At the r²SCAN level, a neutral Hg vacancy defect in CuHgF5 (#2) (pure-element reservoirs, 28-atom supercell) (remark: doubtful: it includes the strain energy of another functional's geometry) shows a formation energy of 5.63 eV.